First-principles data

the Ta adatom on the Si-terminated Ta2Si(211) surface (CuAl2 structure) (ideal cut) was studied in RPBE (remark: not checked against measurements; its lowest form is Ta on Si's site plus Si adatom; another, rearranged cut of this plane is lower; this ideal face wouldn't be stable in equilibrium), where its effective formation energy (stoichiometric bulk reference, 300 °C) equals 0.94 eV.
Paired Mo and Si vacancies in Mo5Si3 in I4/mcm was studied in r2SCAN meta-GGA (remark: this method missed its lab check on diffusion in compounds), where its effective energy of formation of the defect at 300 °C, stoichiometric crystal equals 2.65 eV.
Within DFT (PBEsol), the Ir adatom on the Si-terminated IrSi(011) surface (MnP structure) (ideal cut, lowest-energy termination) (remark: not checked against measurements; the perfect crystal would probably distort at 0 K; the crystal distorts easily, so it may depend on the cell; may not be converged with the cell's size) is found to have an effective formation energy (stoichiometric bulk reference, 300 °C) of 1.20 eV.
Paired Zr and Al vacancies in Zr3Al in Pm-3m was studied in RPBE (remark: the same calculation in r2SCAN missed its lab check on diffusion in compounds), where its effective energy of formation of the defect at 300 °C, stoichiometric crystal equals 3.94 eV.